Compound, Symmetry, Theory, Shear modulus μ [GPa], Young's modulus (Y) [GPa]
Li2Mn2(SO4)3, Pbcn, r2SCAN+U, 27, 72